Simulation summary

compound	system	theory	remark	⁶⁷Zn quadrupole coupling constant (C_Q) [MHz]
amorphous InGaZnO4 of low density (5.24 g/cm³)	Zn atom (bonded to 4 O at 1.95 to 2.03 Å), defect-free, quenched sample 5	LAK on r²SCAN geometries	such values missed their lab check; a learned potential made the glass	-13.3